* skutterudite PrFe4As12: DFT-r2SCAN Curie temperature without 4f moments 44 K, mean field temperature without 4f moments 48 K, Curie Weiss temperature without 4f moments 48 K, magnon bandwidth 159 meV